Compound & Space group & Case & Method & Remark & Result & expt. \\
\hline
tetragonal BaZn$_3$Ga & I4mm & - & r2SCAN & - & theoretical bandgap 0.00 eV & - \\
zinc-blende GaSb & F-43m & temperature: 600, bands: hse06, carriers: electrons, doping: 19 & r²SCAN's bands fitted to HSE06's (with spin-orbit coupling) & - & bandgap of the input band structure (HSE06 with SOC) 0.76 eV & - \\
Co2CrRh3S8 & R-3m & - & r²SCAN+rVV10 & the magnetic order is undecided & maximum local magnetic moment 2.67 μ_B; J$_s$ 0.15 T; FM stabilisation energy against the most favourable competing order -83 meV per magnetic atom & - \\
hexagonal TiSe & P6$_3$mc & - & HSE06 & - & E$_f$ -1.07 eV/atom & TiSe (phase not stated): formation enthalpy = -222 kJ/mol, or -1.15 eV/atom (298.15 K, provisional value, uncertainty 42 kJ/mol, phase homogeneity range uncertain, calorimetry) \\
hexagonal ReOs$_3$(10-10) & P6$_3$/mmc & - & r2SCAN & - & surface energy γ 3.50 J m-2 & - \\
orthorhombic V$_2$S$_5$ & Fdd2 & - & r2SCAN & - & V/N 29.6 A^3/atom & - \\
Ag2ZnSiTe4 & I-42m & - & HSE06 & - & theoretical smallest valence-to-conduction band separation at the same k-point 0.93 eV & - \\
orthorhombic Pr$_2$Cu$_2$O$_5$ & Pbam & - & r²SCAN+U & - & modulus of rigidity (G) 54 GPa; modulus of elasticity 141 GPa & - \\
rhombohedral HgWS$_2$ & R3m & - & r²SCAN+rVV10 & - & V/N 20.3 A^3/atom & - \\
As2 Mg1 O6 Ti1 & #156 & - & DD-RSH-CAM with spin-orbit coupling & - & theoretical E$_g$^dir − E$_g$ (DD-RSH-CAM) 0.65 eV & - \\
orthorhombic Ba$_2$Ni$_2$Cu & Cmce & - & r2SCAN & - & modulus of rigidity (G) 15 GPa; modulus of elasticity 39 GPa & - \\
tetragonal CrSnRuO$_6$ & P4$_2$nm & - & r²SCAN+U & - & magnetic moment 0.00 μB per atom & - \\
pyrite-type ZnSe$_2$ & Pa-3 & - & r2SCAN & - & modulus of rigidity (G) 30 GPa; modulus of elasticity 79 GPa & - \\
trigonal CsTiWO$_4$(AsO$_4$) & P3 & - & r2SCAN & - & modulus of rigidity (G) 17 GPa; modulus of elasticity 39 GPa & - \\
monoclinic Cu$_3$HfTa$_3$O$_{11}$ & Cc & - & r²SCAN+U & - & E$_f$ -2.63 eV/atom & - \\
monoclinic MgIrAs & C2/m & - & r²SCAN+rVV10 & - & V/N 17.2 A^3/atom & - \\